DFT results

We ran RPBE on diffusion of fluorine along the Σ3 (111)[1-10] symmetrical tilt grain boundary in body-centered cubic molybdenum (remark: the same calculation in r2SCAN missed its lab check) and found that its migration barrier of the interstitial F (along [1-10]) is 0.67 eV and its migration barrier of the interstitial F (along [11-2]) is 0.68 eV.